Within MACE-MPA-0+D3(BJ) (machine-learned potential), GaLu₂InO₆ (R3) is found to have a Debye temperature derived from elastic moduli of 407.5 K. Ta₃Mo (Fm-3m) was studied in EAM (force field), where its Debye temperature derived from elastic moduli equals 288.6 K.